Q: What does ωB97M-V/SMD//B3LYP-D4 with no outer waters and a literature proton hydration energy give for the aqueous equilibrium [CoCl3(H2O)3]⁻ ⇌ [CoCl3(OH)]²⁻ + 2 H2O + H⁺ (remark: this method missed its lab check; the method's mean absolute error on like measurements is 4.1 log units)?
A: The pKa at 25 °C is 6.3 and the standard Gibbs energy of reaction at 25 °C is 35.7 kJ/mol.

Q: What does ωB97X-D3(BJ) give for gaseous Sb(OMe)2⁻ (singlet, anion of: dimethoxoantimony)?
A: The Sb-O distance (center to ligand) is 2.034 Å and the O-Sb-O angle is 93 degrees.

Q: What does r2SCAN-D4/SMD//B3LYP-D4 give for aqueous Ge-O scission with H₃PO₄ as the etching species (Ge(OH)F₂-OGe(OH)₃ cluster for GeO₂) (3 additional explicit H₂O, etchant at 1 mol L⁻¹, associative reaction path) (remark: this method missed its lab check; the change with temperature is unreliable)?
A: The log10 of the Eyring rate per bond in s⁻¹ (80 °C, 1 mol/L of etchant) is 7.8 and the log10 of the Eyring rate per bond in s⁻¹ (160 °C, 1 mol/L of etchant) is 8.6.

Task: estimate the a mean-field microkinetic model on rev-vdW-DF2 (worse than guessing on published processes) result for the thermal ALD recipe for NiSi with the nickel precursor [Ni(Cp)(NO)] dosed before the co-reactant SiH₄ on (111)-oriented, Ni/Si-terminated NiSi (doses: 10 Pa for 2 s then 100 Pa for 10 s, with 5 s purges) (remark: this model missed its lab check; the model has no sink for the precursor's carbon, so any that stays limits growth; saturation is unsure, as dense layers rebuild the surface; no growth of NiSi, with solid SiO2 favoured; that may be false, as this functional puts deposition too far uphill).
Answer: net Ni growth per cycle (400 °C) 0.00 atoms/nm² and net Si growth per cycle (400 °C) 0.00 atoms/nm²

Q: What does ωB97M-V//ωB97X-D3(BJ) give for gaseous Ti(OtBu)⁻ (anion of: (tert-butoxo)titanium)?
A: The ground-state spin multiplicity is 3.

Q: What does optB88-vdW//rev-vdW-DF2 give for CNH* → NH* + C* on Al/Rh-terminated RhAl(110) (remark: the same calculation in rev-vdW-DF2 missed its lab check)?
A: The activation barrier from the adsorbed reactant is 1.92 eV.

Task: estimate the r2SCAN meta-GGA result for an O atom (bonded to 1 In, 1 Ga and 1 Zn; to 1 In, 1 Ga and 2 Zn without the defect; 3.46 Å from the defect) at interstitial H (charge -1; as a hydroxyl; nearest metals Zn at 2.4 Å, Zn at 2.5 Å, Zn at 2.7 Å, In at 3.2 Å and Ga at 3.3 Å) in underdense amorphous InGaZnO₄ of density 5.53 g/cm³ (remark: not checked against measurements; a learned potential made the glass; it may ionize in a larger cell; metals trap two of the electrons, and in HSE06 such forms are almost never as stable as charge +1; includes a lasting rearrangement of the glass; without the cell's charged background, about 0.2 eV higher per unit of positive charge; with the core hole its sign may differ).
Answer: initial-state O 1s binding-energy shift (relative to its element's mean in the defect-free film) -0.10 eV and initial-state O 1s binding-energy shift (relative to the same atom without the defect) -0.36 eV

Q: What does r2SCAN ΔSCF give for a Zn atom (neighbours O at 1.96, 1.98, 2.01 and 2.05 Å; nearest metal Zn at 3.05 Å; 2.05 Å from the defect) at an O vacancy (charge +2; the missing O was bonded to 1 Ga and 3 Zn; nearest metals Zn at 2.1 Å, Zn at 2.4 Å, Ga at 2.5 Å, Ga at 2.9 Å and Zn at 3.2 Å) in a-In–Ga–Zn–O with cation ratio In:Ga:Zn = 1:3:6 (remark: not checked against measurements; a learned potential made the glass; the structure isn't a minimum in HSE06; includes a lasting rearrangement of the glass; without the cell's charged background, about 0.2 eV higher per unit of positive charge)?
A: The core-level Zn 2p binding-energy shift (relative to its element's mean in the defect-free film) is 0.09 eV.

Q: What does CCSD(T)//ωB97X-D3(BJ) give for gaseous NHBr (name: bromohydridonitrogen) (remark: not checked against measurements)?
A: The vertical electron affinity is 1.26 eV, the adiabatic electron affinity (the anion is in loosely held pieces) is 1.63 eV and the anion vertical detachment energy (the anion is in loosely held pieces) is 3.80 eV.

Task: estimate the r2SCAN+rVV10 result for tetragonal (P42/nmc) ZrO2 with Ce on 12.5% of the cation sites, with the dopants filling adjacent cation planes in turn, normal to the polar phase's c axis (stress-free, Zr28Ce4O64 cell).
Answer: mean Born effective charge of Ce 5.42 e, mean Born effective charge of Zr 5.51 e and mean Born effective charge of O -2.75 e

Task: estimate the transition-state theory on r2SCAN+rVV10 result for the reaction [C2H5O]* + Hf(MeCp)2Me(OMe) → Me* + [C2H5O]Hf(MeCp)2(OMe) (Hf(MeCp)2Me(OMe) = methoxo(methyl)bis(methylcyclopentadienyl)hafnium) at a full inhibitor layer of ethanol (bound by EtOH → C2H5O* + ½ H2; 4.7 per nm²), less one molecule per cell, on Cu (111), bare (1.48 nm² supercell, gas pressure 10 Pa) (remark: not checked against measurements; a higher saddle may lie on the way; an unconfirmed saddle; with estimated vibrations).
Answer: log10 of the net rate per site in s⁻¹, ignoring competing reactions (150 °C) -5.1, log10 of the net rate per site in s⁻¹, ignoring competing reactions (250 °C) -4.8 and log10 of the net rate per site in s⁻¹, ignoring competing reactions (350 °C) -4.6

Task: estimate the r2SCAN meta-GGA result for a pair made of a vacancy on the oxygen sublattice and a vacancy on the oxygen sublattice in cubic Mg1 O1 [Fm3̄m] (charge 0, atom: O with 6 Mg at 2.10 to 2.11 Å, 3.0 Å from the defect) (remark: leaves out electrons in basins with no nucleus).
Answer: Bader charge of O (ground state) -1.68 e and change in the Bader charge of O (from the perfect crystal) -0.01 e

Q: What does PBEsol ΔSCF on r2SCAN geometries give for a hydrogen interstitial in monoclinic ZrO₂ [P2₁/c] (charge +1, atom: Zr with 7 O at 2.04 to 2.25 Å, 2.7 Å from the defect) (remark: such values missed their lab check, which had only other elements)?
A: The core-level Zr 3d binding-energy shift (relative to the perfect crystal) is 0.34 eV.

Task: estimate the RPBE//rev-vdW-DF2 result for cyclo[C(C(C)(CH₂))CCC(CH₃)(O)CHCH]* → cyclo[C(C(C)(CH))CCC(CH₃)(O)CHCH]* + H* on Ru(101̄1).
Answer: activation barrier from the adsorbed reactant 0.85 eV

Task: estimate the RPBE result for Ta_5 cluster on uncovered β-Mo₂N(001) (lowest-energy structure found, unreacted with the surface) (remark: the same calculation in r2SCAN+rVV10 missed its lab check; rests on an intact structure that is metastable against reacting with the surface).
Answer: binding energy per atom against isolated adatoms (positive if bound) 0.86 eV, energy to detach one atom as an isolated adatom 1.09 eV, energy per atom relative to the bulk metal 1.22 eV, binding energy per atom against free atoms (positive if bound) 6.25 eV and energy to split into adsorbed clusters of 3 and 2 atoms 2.15 eV

Q: What does HSE06 hybrid DFT give for a vacancy on the indium sublattice in zinc-blende InP [F4̄3m] (charge -2, spin 1/2, about C3v symmetry, nucleus: In with 4 P at 2.53 to 2.60 Å, 6.37 Å from the atom with the most spin, mean of 3 alike) (remark: the isotropic part lacks core polarization)?
A: The principal ¹¹⁵In hyperfine value (smallest in size) is 25.3 MHz, the principal ¹¹⁵In hyperfine value (middle in size) is 25.6 MHz and the principal ¹¹⁵In hyperfine value (largest in size) is 34.4 MHz.

Q: What does r2SCAN+rVV10 give for monolayer GeSe (SnS type) (at +2% strain along the armchair axis with the other axis held, in a form with no polar shift, on the polar form's lattice) (remark: not checked against measurements; the gap closes away from the polar form, so it's sensitive to the k-mesh)?
A: The energy relative to the polar form is 666.31 meV per 4-atom cell.

Q: What does ωB97X-D3(BJ) give for the reactant complex of the gas-phase reaction Hf(CH3O)(MeCp)2(CH3) + SiH3NHSiH3 → Hf(N(SiH3)2)(CH3O)(MeCp)(CH3) + MeCpH (singlet; second reactant: a molecular model of an imide bridge; surface modeled: silicon nitride; MeCpH: 1-methylcyclopentadiene)?
A: The Hf-C distance (bond that the reaction breaks) is 2.50 Å, the Hf-C Mayer bond order (bond that the reaction breaks) is 1.66, the H-N distance (bond that the reaction breaks) is 1.02 Å, the H-N Mayer bond order (bond that the reaction breaks) is 0.82, the Hf-N distance (bond that the reaction forms) is 4.11 Å and the Hf-N Mayer bond order (bond that the reaction forms) is 0.04.

Task: estimate the HSE06 (relaxed in HSE06) result for one extra H2O molecule (intact or dissociated into two OH groups) in amorphous In-Ga-Zn-O (In:Ga:Zn = 2:1:2) (at a site beside a void where it rests at charge 0 as two hydroxyls, with O bonded to Ga at 2.10 Å, Zn at 2.19 Å, In at 2.28 Å, and O bonded to Ga at 1.92 Å, Zn at 2.20 Å, In at 2.22 Å, Fermi level at the conduction band minimum, against water vapour) (remark: a learned potential made the glass; not checked against measurements, and a related check on crystals missed; without dispersion; one site in one model).
Answer: formation energy (charge 0) -0.32 eV

Task: estimate the ωB97X-D3(BJ) result for gaseous ScHCl2 (name: dichlorohydridoscandium).
Answer: harmonic wavenumber (mode 1 of 6 in ascending order) 95 cm-1, harmonic wavenumber (mode 2 of 6 in ascending order) 143 cm-1, harmonic wavenumber (mode 3 of 6 in ascending order) 399 cm-1, harmonic wavenumber (mode 4 of 6 in ascending order) 409 cm-1, harmonic wavenumber (mode 5 of 6 in ascending order) 564 cm-1 and harmonic wavenumber (mode 6 of 6 in ascending order) 1647 cm-1

Task: estimate the DFT-LDA result for wurtzite Al0.83Sc0.17N with La on 4.17% of the cation sites (stress-free, one quasi-random Al38Sc8La2N48 cell, uniform polarization reversal through the layered hexagonal structure) (remark: the same calculation in r2SCAN+rVV10 missed its lab check; real films switch at far lower fields).
Answer: intrinsic coercive field from the path's steepest slope (forward) 19.8 MV/cm and intrinsic coercive field from the path's steepest slope (backward) 19.9 MV/cm

Task: estimate the RPBE//rev-vdW-DF2 result for SiH₃ on CoSi(100) with mixed Co/Si termination (surface cell area 1.17 nm²) (remark: not checked against measurements).
Answer: mean formation energy per adsorbate (0.9 per nm², against SiH4(g) and H2(g)) -0.65 eV, mean formation energy per adsorbate (1.7 per nm², against SiH4(g) and H2(g)) -0.69 eV, mean formation energy per adsorbate (3.4 per nm², against SiH4(g) and H2(g)) -0.67 eV, mean formation energy per adsorbate (4.3 per nm², against SiH4(g) and H2(g)) -0.63 eV, mean formation energy per adsorbate (5.1 per nm², against SiH4(g) and H2(g)) -0.58 eV and mean formation energy per adsorbate (6.0 per nm², against SiH4(g) and H2(g)) -0.38 eV

Q: What does LAK on r2SCAN geometries give for an O atom (neighbours Zn at 2.02 Å (which has 4 O), Zn at 2.06 Å (4 O), Zn at 2.08 Å (4 O), In at 2.13 Å (5 O); 2.32 Å from the defect) at an O vacancy (charge +2; the missing O was bonded to 3 In and 2 Zn; nearest metals Zn at 2.2 Å, In at 2.4 Å, In at 2.4 Å, Zn at 2.4 Å and In at 2.6 Å) in amorphous indium zinc oxide with an atomic In:Zn ratio of 1:2 (remark: such values missed their lab check; a learned potential made the glass)?
A: The quadrupole coupling C_Q of ¹⁷O is 3.28 MHz and the field-gradient asymmetry η is 0.58.

Q: What does ωB97X-D3(BJ) give for the gas-phase protolysis Co(tmeda)Cl2 + HI → Co(tmeda)ClI + HCl (tmeda: tetramethylethylenediamine)?
A: The activation entropy at 298 K and 1 bar (from separated reactants, quartet path) is -156.8 J/(mol K) and the zero-point contribution to the activation enthalpy (from separated reactants, quartet path) is -1.3 kJ/mol.

Task: estimate the CCSD(T)//ωB97X-D3(BJ) result for the LaCl₂⁺ + SH⁻ channel in the electron-impact ion-pair dissociation of gas-phase LaCl₂(SH) (remark: not checked against measurements).
Answer: thermochemical threshold energy at 0 K 7.65 eV

Task: estimate the DFT-LDA result for wurtzite Al₀.₆₇Sc₀.₃₃N with 8.33% Si on the cation sublattice and 8.33% C on the anion sublattice (unstressed single-domain crystal, disorder represented by a single Al₂₈Sc₁₆Si₄C₄N₄₄ quasirandom cell) (remark: the same calculation in r2SCAN+rVV10 missed its lab check).
Answer: piezoelectric constant d33 31.3 pm/V, piezoelectric constant d31 -10.8 pm/V, piezoelectric constant d15 -2.2 pm/V and piezoelectric constant d33,f of a clamped film (along c) 15.99 pm/V

Task: estimate the r2SCAN+rVV10 result for rutile TiO2 with 1 Al for Ti and 1 F for O in 8 formula units (lowest arrangement found, (110) film clamped to the lattice of IrO2, space group Cm) (remark: not checked against measurements).
Answer: strain energy relative to the stress-free cell 150.1 meV per formula unit, mean in-plane stress (positive if tensile) 8.5 GPa, strain imposed on the film's plane through the basal lattice constant (positive if tensile) -2.12 % and strain imposed on the film's plane through lattice constant c (positive if tensile) 7.39 %

Q: What does HSE06-D3(BJ)//r2SCAN+rVV10 give for the reaction O-H* + MoOCl4 → O-MoCl4(OH)* on amorphous SiO₂ with 4.1 OH/nm² (1.45 nm² supercell) (remark: not checked against measurements; one patch of a glass that a learned potential made; the product is barely a minimum; the slab has a lower form)?
A: The reaction energy (from the separated reactants to the adsorbed products) is 0.01 eV.

Task: estimate the PBEsol on rescaled r2SCAN geometries result for a free-standing 1.19 nm thick (111) film of W [Im-3m] (13 atomic layers, 300 K, current along [1-21]) (remark: not checked against measurements).
Answer: ballistic conductance per width 7.24 G₀/nm, ballistic conductance per cross-sectional area 0.474 ×10¹⁵ S/m², ratio to the bulk's ballistic conductance per area 0.501 and ratio to the bulk's conductivity (at the same constant relaxation time) 0.230

Task: estimate the r2SCAN meta-GGA result for an In atom (neighbours O at 2.06, 2.17, 2.20 and 2.44 Å; H at 1.75 Å; nearest metal Zn at 3.07 Å; 1.75 Å from the defect) at an O vacancy holding two H (charge 0; as two H on metals; the missing O was bonded to 1 In and 3 Zn; nearest metals Zn at 1.9 Å, Zn at 2.1 Å, In at 2.1 Å, Zn at 2.8 Å and Zn at 3.3 Å) in a-In–Ga–Zn–O with cation ratio In:Ga:Zn = 3:1:1 (remark: such values missed their lab check, which had only other elements; a learned potential made the glass).
Answer: quadrupole coupling C_Q of ¹¹⁵In -349 MHz and field-gradient asymmetry η 0.30

Q: What does LAK + Boltzmann transport with a constant mean free path give for W3CoB3 [Cmcm] (r2SCAN structure, axes a < b < c) (remark: not checked against measurements)?
A: The transverse orbital magnetoresistance Δρ/ρ (averaged over three axes, with field times mean free path at 100 T nm) is 4.6 %, the transverse orbital magnetoresistance Δρ/ρ (averaged over three axes, with field times mean free path at 1000 T nm) is 95 %, the longitudinal orbital magnetoresistance Δρ/ρ (averaged over three axes, with field times mean free path at 100 T nm) is 2.3 % and the longitudinal orbital magnetoresistance Δρ/ρ (averaged over three axes, with field times mean free path at 1000 T nm) is 33 %.

Task: estimate the transition-state theory on HSE06-D3(BJ)//r2SCAN+rVV10 result for the reaction Si-H* + GaMe3 → Si-GaMe2* + CH4 (ligand exchange on a hydrogen-ended surface) on H-terminated Si₀.₅Ge₀.₅(100)-(2×1) with one H per dimer atom (1.22 nm² surface cell) (remark: not checked against measurements; one random arrangement of the alloy).
Answer: log10 of the rate of crossing the barrier in s⁻¹ (from the gas at 1 Torr, per free site, 100 °C) -7.4, log10 of the rate of crossing the barrier in s⁻¹ (from the gas at 1 Torr, per free site, 200 °C) -5.8, log10 of the rate of crossing the barrier in s⁻¹ (from the gas at 1 Torr, per free site, 300 °C) -4.8, log10 of the rate of crossing the barrier in s⁻¹ (from the gas at 1 Torr, per free site, 400 °C) -4.0, log10 of the rate constant of crossing the barrier in s⁻¹ (from the adsorbed state, 100 °C) -2.4 and log10 of the rate constant of crossing the barrier in s⁻¹ (from the adsorbed state, 200 °C) 0.7